First-principles data

crystal, symmetry, system, theory, elastic strain energy [meV/atom], ⟨σ∥⟩ (tension positive) [GPa]
ordered Ta1.5Nb0.5O5, "Amm2, #38", -2.4% biaxial strain in the (001) plane, PBEsol, 10.71, -4.023
WSSe, Cm, -1.6% biaxial strain in the (100) plane, GFN1-xTB (tight binding), 6.452, -3.719